Computed values

Crystal	Symmetry	System	Method	Remark	Result
(Nd, Al) co-substituted perovskite BaTiO3 (1 Nd on Ba sites and 1 Al on Ti sites per 8 formula units)	-	one quasi-random supercell, stress: none, space group: R3m, pseudocubic axes: a ≤ b ≤ c	r²SCAN+rVV10	this method missed its lab check; the cell is polar, so this may be a frozen ferroelectric's response	soft-mode wavenumber along a 72 1/cm; ω_soft (E ∥ b) 72 1/cm; c-axis soft-mode frequency 72 1/cm; Δε_soft/ε_ion along a 0.22; ratio of the soft-mode dielectric strength to the ionic permittivity along b 0.22; soft-mode share of the c-axis lattice permittivity 0.22
substitutional H at a top-layer Si site of the Si-terminated TaSi2(10-12) surface	-	H in a side position in the vacancy, including vacancy formation	r²SCAN+rVV10 on rescaled rev-vdW-DF2 geometries	the same calculation in rev-vdW-DF2 missed its lab check on pure metals	E_sub(H_Si), references ½ H2 gas and solid Si 0.70 eV; ΔE_seg (this site minus the equivalent site at 4.2 Å depth) -1.76 eV
ZrB2	P6/mmm	single additional Fe atom, kick-out configuration on an B site	optB86b-vdW on r²SCAN geometries	-	μ(Fe) 0.18 μ_B
amorphous oxide of In and Ga in the atomic ratio 2:1	-	O atom (bonded to 3 In; 2.69 Å from the defect) at an O vacancy holding one H (charge +1; as H on metal; the missing O was bonded to 2 In and 2 Ga; nearest metals Ga at 2.0 Å, In at 2.0 Å, In at 2.2 Å, Ga at 2.5 Å and Ga at 3.7 Å)	HSE06 on r²SCAN geometries	such values missed their lab check; a learned potential made the glass	¹⁷O quadrupolar coupling constant C_Q 5.15 MHz
wurtzite ZnO	P63mc	vacancy-Li pair (Va_{Zn}–Li_{Zn}), charge -1, spin 1, about C1 symmetry, nucleus: Zn with 4 O at 1.90 to 2.02 Å, 3.92 Å from the atom with the most spin	PBEsol on HSE06 geometries	the isotropic part lacks core polarization	⁶⁷Zn isotropic hyperfine interaction A_iso -6.80 MHz; axial component (A∥ − A_iso)/2 of the ⁶⁷Zn hyperfine tensor -1.08 MHz
monoclinic ZrO2	-	substitutional Sc impurity at the Zr site (Sc_{Zr}), total magnetization (μB): 1 for q = 0, 0 for q = -1	HISS	the same atoms are lower as another defect; such barriers missed their lab check, and real ones can be far lower	classical barrier for electron capture at charge state 0 (configuration-coordinate diagram) 2.41 eV
cleavage of SiHCl3* into SiCl3* and H* on the (111) face of Ni/Si-terminated NiSi predosed with 1.3 iPr-amd per square nanometre	-	1.54 nm² cell, iPr-amd: N,N'-diisopropylacetamidinate	rev-vdW-DF2	this method missed its lab check on clean surfaces' barriers; the layer rearranges into a higher form than its reference, and a lower one may exist; the clean surface's cell may differ in width	TS energy shift, covered minus clean surface, gas-referenced 0.16 eV
layered hexagonal (held flat) AlN with Mg on 16.7% of the cation sites and Zr on 16.7% of the cation sites	-	clamped to the wurtzite phase's (0001) plane at 0% biaxial strain, one quasi-random Al32Mg8Zr8N48 cell	HSE06 on r²SCAN+rVV10 geometries	not checked against measurements	energy difference from the wurtzite film, E − E_film(wurtzite) 249.1 meV per formula unit
low-cristobalite SiO2(101) (single-silanol coverage: 4.9 nm⁻²)	-	band of the O-H stretch of weakly hydrogen-bonded OH bonded to Si (2 modes per cell) at the reacting site after the step O-MoCl4* + SiH4 → O-MoHCl3* + SiH3Cl (earlier: MoCl5 binds at O-H and loses Cl as HCl), cell area 1.6 nm²	r²SCAN+rVV10	such values missed their lab check in r2SCAN+rVV10; noisy force constants; the product may have lower forms	mean harmonic wavenumber weighted by IR intensity 3740 1/cm; vibrational wavenumber in the harmonic approximation with hydrogen exchanged for deuterium 2725 1/cm
GaAs	F-43m	F interstitial at the As-core Lomer dislocation, Burgers vector 1/2⟨110⟩, line along ⟨110⟩, glide plane (001), core structure: 5/7 ring, one defect per 16.0 Å of line	r2SCAN	this method missed its lab check in Si; the clean dislocation would itself be charged; includes the potential of a charged line, which depends on the cell; the crystal between the cell's cores is strongly sheared	defect–dislocation interaction energy at defect charge q = -1, with attraction counted as positive 1.38 eV
single Ag adatom on β-Si3N4(10-10) with 4.5 NH2 and 4.5 NH per nm²	-	not reacted with the substrate	HSE06+D3(BJ)//r²SCAN+rVV10	the same calculation in r2SCAN+rVV10 missed its lab check	energy released on adsorbing a free atom from vacuum (positive if exothermic) 0.60 eV
clean m-HfO2(-111)	-	N atom (in C9H17N2Zr; bonded to 2 C and Zr, and to Hf of the surface; one of 2 alike) of the adsorbed product of the step ZrCp(NMe2)3 → Zr(C5H5)(NMe2)2* + NMe2*, surface coverage 0.76 nm⁻²	r²SCAN ΔSCF on r²SCAN+rVV10 geometries	its lab check passed, but had no case like this; the product may have lower forms	EB(N 1s) (adsorbate-free surface E_vac = 0, calibrated to one experimental line) 403.46 eV
gas-phase dissociative electron attachment e⁻ + W(C2Me2)(CO)5 → W(C2Me2)(CO)4⁻ + CO	-	C2Me2: 2-butyne	ωB97M-V//ωB97X-D3(BJ)	not checked against measurements	0 K thermochemical limit for the reaction -0.17 eV
amorphous Ga-Zn oxide (Ga:Zn = 2:1)	-	Zn atom (with a share of the trapped electrons; neighbours O at 1.94, 1.96 and 2.25 Å; nearest metal Zn at 2.42 Å; 1.64 Å from the defect) at an O vacancy (charge 0; the missing O was bonded to 2 Ga and 2 Zn; nearest metals Zn at 1.6 Å, Zn at 1.6 Å, Ga at 1.9 Å, Ga at 2.5 Å and Ga at 3.5 Å)	HSE06 on r²SCAN geometries	such values missed their lab check; a learned potential made the glass	nuclear quadrupole coupling constant C_Q of ⁶⁷Zn 26.4 MHz; electric field gradient asymmetry parameter 0.23
the reaction 9 Cu(P(CH3)3)(acac)(g) + 13 Al(CH3)3(g) → Cu9Al4(s) + 9 Al(acac)(CH3)2(g) + 9 P(CH3)3(g) + 21 CH3(g)	-	acac: acetylacetonate	r²SCAN+rVV10//rev-vdW-DF2	this method missed its lab check, putting depositions too far uphill	ΔE_elec of reaction 8.67 eV; Gibbs free energy of reaction at 200 °C and 1 bar partial pressure of each gas -2.69 eV; Gibbs free energy of reaction at 300 °C and 1 bar partial pressure of each gas -4.65 eV; Gibbs free energy of reaction at 400 °C and 1 bar partial pressure of each gas -6.59 eV
ordered Hf0.5Zr0.5O2	Pc	vacancy-Si pair (Va_{O}–Si_{Hf}), on the O sublattice with 2 Hf and 1 Zr neighbours, average bond length 2.11 Å, total magnetization 1 μB for q = +1 and 0 μB for q = 0, in a metastable structure at q = +1	HISS	it has rearranged away from the named sites; one charge is never the lowest (negative U); the host also self-traps holes; such values missed their lab check	full width at half maximum of the emission band at 0 K for hole capture at charge 0 0.58 eV